First-principles data

β-ZrF4(100), reaction Zr(C2H5)* + F* + C2H6(g) → Zr(C2H5)2* + HF(g) at a top Zr atom (originally bonded to 6 F), 1.54 nm² cell; ωB97M-V//r2SCAN+rVV10 (remark: not checked against measurements); ligand uptake energy (negative = exothermic): 2.71 eV
Si0.5Ge0.5(100)-(2×1) surface, each dimer atom capped by one H, etch step H(g) → H (on its neighbour Si), with the surface's Ge-Si parted (the first reaction of H• near the Ge-Si dimer bond of (*Si)2(*SiH)GeH), bonded neighbors of one Si in the initial state: H (1.49 Å), Ge (2.38 Å), Ge (2.39 Å), Ge (2.44 Å), lateral cell area 1.22 nm²; r2SCAN+rVV10 (remark: this method missed its lab check on barriers; another bond may react more easily; no saddle was found; one random arrangement of the alloy; semilocal DFT tends to lower or remove radicals' barriers); activation energy referenced to the starting configuration of the path: 0.00 eV